| crystal | symmetry | system | theory | remark | result |
|---|---|---|---|---|---|
| Sc5BSe4 | I4/m | neutral Se vacancy, Se-rich | r2SCAN meta-GGA | - | defect formation enthalpy ΔHf 4.42 eV |
| pyrophanite (MnTiO3) | R-3 | neutral O vacancy | r2SCAN0 | - | vacancy-induced change in total magnetic moment 0.00 Bohr magnetons |
| Sc2PtSi | Amm2 | (111) surface | r2SCAN+rVV10 | - | surface energy σ 1.48 J/m^2 |
| CsAu₂In₅(103) | Immm | - | the study of adsorption in BEEF-vdW (on RPBE's structures) | - | Bayesian error estimate for the COOH adsorption energy (BEEF-vdW) 0.22 eV; BEEF-vdW ensemble standard deviation of E_ads(COOH) − E_ads(HCOO) 0.21 eV; Bayesian error estimate for the HCOO adsorption energy (BEEF-vdW) 0.32 eV |
| YZr₄N₄(310) | I4/m | - | the study of adsorption in HSE06+D4 (starting from r2SCAN's structures) | - | O adsorption energy (HSE06+D4) -3.27 eV |
| Fe₂Co₃Si | Cmmm | - | r2SCAN meta-GGA | - | enthalpy of formation -0.31 eV per atom |
| Cu₂InAlTe₄ | I4̄ | Co incorporated on the Al sublattice (Co_Al) | the study of a defect (r2SCAN+rVV10, against HSE06's band edges) | - | defect formation energy (DFE) with EF at the center of the band gap, under defect-favoring growth conditions 0.21 eV |
| La₃Rh₇Pd₂ | R3̄m | - | r2SCAN meta-GGA | - | atomic volume 18.2 Å^3/atom |
| orthorhombic Ru₂Ge₃ | - | He interstitial (Heᵢ) | r2SCAN meta-GGA | - | E_bind (single He interstitial) -2.81 eV; partial atomic volume of a single added He atom 6.1 Å³; total magnetic moment of the cell with one extra He atom relative to the pristine cell 0.00 Bohr magnetons |
| PdPtBi₂(112̄0) | P3̄m1 | - | RPBE | - | DFT-RPBE adsorption energy E_ads of S -0.21 eV |
| Lu₃₁ScO₃₂(O₂)₁₆ | Cm | - | r2SCAN meta-GGA | - | atomic volume 12.1 Å^3/atom |
| CdTe(110) | - | - | r2SCAN meta-GGA | on (110), C next to Cd, H to Te | r2SCAN dissociative adsorption energy of CH₄ (adjacent fragments) 1.90 eV |
| Hf₄NbC₅ | I4/mmm | - | r2SCAN meta-GGA | - | theoretical density 11.78 g/cm^3; energy above the convex hull of competing phases 11 meV per atom; energy of cohesion 8.00 eV per atom; electronic DOS g(EF) 0.20 per eV per atom |
| La₂Ru₁₂P₇ | P6̄ | - | r2SCAN meta-GGA | - | theoretical density 9.24 g/cm^3; energy above the convex hull of competing phases -35 meV per atom; energy of cohesion 5.89 eV per atom; electronic DOS g(EF) 0.43 per eV per atom |
| Mg4Ag5Cd | P4/mmm | (103) surface | r2SCAN meta-GGA | - | surface energy σ 1.03 J/m^2 |
| h-TiAl₂ | - | - | r2SCAN meta-GGA | - | enthalpy of formation -0.47 eV per atom |
| Sr₁₅Ni₁₆ZrO₄₈ | P1 | - | r2SCAN+U | the magnetic order is undecided | net magnetization 0.00 μB per atom |
| Mg₃WN₄ | Pmn2₁ | - | r2SCAN+rVV10 | - | bulk elastic modulus 132 GPa |
| Rb₂NaInCl₆ | Fm3̄m | - | HSE06 hybrid DFT | - | calculated smallest direct gap 4.64 eV |
| LaBi3Te6 | R3m | - | r2SCAN+rVV10 | - | atomic volume 36.0 Å^3/atom |
| quadruple perovskite Cu₃Mn₄ThO₁₂(110) | - | - | r2SCAN meta-GGA | - | surface energy σ 1.35 J/m^2 |
| Ba₂HfTiO₆(110) | P4mm | - | r2SCAN+rVV10 | - | surface energy σ 1.39 J/m^2 |
| cubic perovskite LaGaO₃(110) | - | - | r2SCAN meta-GGA | the crystal distorts in a learned potential | χ (semilocal DFT) 2.82 eV; semilocal ionization energy 6.71 eV |
| brannerite-type CdV₂O₆(101̄) | C2/m | - | the study of adsorption in HSE06 (starting from r2SCAN's structures) | - | E_ads of H₂O (HSE06) -0.51 eV; E_ads of NH₃ (HSE06) -0.74 eV; adsorption energy of H₂O relative to that of NH₃ at the HSE06 level 0.23 eV |